When MnHClF2 [P21/m] is calculated with r2SCAN+U+rVV10, the nearest neighbours (H–F) is 0.99 Å, the nearest neighbours (Mn–F) is 2.17 Å and the nearest neighbours (Mn–Cl) is 2.54 Å.